Simulation summary

Within r2SCAN, a neutral Zn vacancy (V_Zn) in Cu3Au-type Pt3Zn (Zn-rich chemical potentials) is found to have a ΔE_f of 2.12 eV.

A (110) slab of Bi3NbO7 in P-1, triclinic (half a plane of Bi termination above 2 O) was studied in r2SCAN, where its outward displacement of the outermost Bi atoms relative to the slab centre equals -0.24 Å.